Simulation summary

crystal; case; theory; remark; result
In2O3 with an amorphous structure; "O atom (bonded to 4 In; 2.63 Å from the defect) at an O vacancy (charge +2; the missing O was bonded to 4 In; nearest metals In at 1.9 Å, In at 2.3 Å, In at 2.6 Å, In at 2.8 Å and In at 3.0 Å)"; r2SCAN; "such values missed their lab check; a learned potential made the glass"; "NQCC C_Q for ¹⁷O 1.69 MHz; EFG tensor asymmetry 0.70"
amorphous indium-zinc oxide (1:3 In:Zn); "O atom (bonded to 2 In and 1 Zn; 2.56 Å from the defect) at interstitial H (charge +1; as a hydroxyl; nearest metals Zn at 2.3 Å, In at 2.5 Å, Zn at 2.7 Å, Zn at 2.7 Å and Zn at 2.8 Å)"; HSE06 on r2SCAN geometries; "such values missed their lab check; a learned potential made the glass; includes a lasting rearrangement of the glass"; NQCC C_Q for ¹⁷O 4.10 MHz